Crystal & System & Method & Remark & Isotropic hyperfine constant a(²⁹Si) [MHz] & Axial component b of the ²⁹Si hyperfine tensor (A∥ = a + 2b) [MHz] \\
\hline
Si & Mg on a lattice site (Mg$_\text{Si}$), charge +1, spin 3/2, about Td symmetry, nucleus: Si with 4 Si at 2.33 to 2.36 Å, 3.9 Å from the atom with the most spin, mean of 12 alike & DD-PBE0 on HSE06 geometries & the isotropic part lacks core polarization & 1.17 & -1.13 \\